First-principles data

Q: What does r²SCAN+D3(BJ) give for a sheet of 2H-MoSSe in P63mc, hexagonal (layer count 2)?
A: The avg. NN distance r_NN is 2.446 Å, the distance between the outermost atomic planes is 9.573 Å and the avg. interlayer spacing is 6.359 Å.

Task: estimate the HSE06 result for monoclinic Rb2TiBr4I2(010) in C2/m, monoclinic (slab thickness = 3.7 Å).
Answer: avg. NN distance r_NN 2.787 Å, separation of the film's two opposite outermost atomic planes 3.545 Å and smallest interatomic separation 2.506 Å